Computed values

According to r²SCAN, Sc2Mn2CoAl in C2/m (remark: doubtful: it includes the strain energy of another functional's geometry) has an energy of formation of -0.2 eV/atom.

At the PET-MAD-S 1.6 (machine-learned potential) level, orthorhombic Au1 Li1 Pd1 in Imma, orthorhombic ((1+1) SL) shows a bulk modulus of 93 GPa.

According to HSE, a freestanding sheet of Ca1 Cl1 S1 Tl1 (parallel-stacked bilayer, Tl on top of S) (remark: doubtful) has an ionization energy of 7.5 eV.

At the r²SCAN level, orthorhombic As1 Mg1 P1 in I2<sub>1</sub>2<sub>1</sub>2<sub>1</sub>, orthorhombic ((1+1) SL) shows a volume of 23 Å³/atom.

According to HSE, tetragonal Al1 Au1 Hf2 in I4/mmm, tetragonal has a calculated band gap of 0.0 eV.

At the GGA-PBEsol level, orthorhombic Au1 La2 Ni2 in Cmmm, orthorhombic shows a density of states within about 0.4 eV of the Fermi level of 0.749 states/eV per atom.

According to GGA-PBEsol, monoclinic Ba1 H2 In2 Sn2 Sr1 in Pc, monoclinic ((2+2) SL) has a volume of 25 Å³/atom.

At the GGA-PBEsol level, orthorhombic Hf3 Ir2 Ru4 Zr3 in Pmma, orthorhombic ((2+2) SL) shows a volume of 17 Å³/atom.